{"compound": "GaInB2N4", "space_group": "#121", "system": "-0.8% (110) biaxial strain", "method": "r2SCAN meta-GGA", "strain perpendicular to the (110) plane [%]": 0.445}
{"compound": "rutile VO2", "space_group": "#136", "system": "+1.5% (110) biaxial strain", "method": "r2SCAN meta-GGA", "strain perpendicular to the (110) plane [%]": -0.498}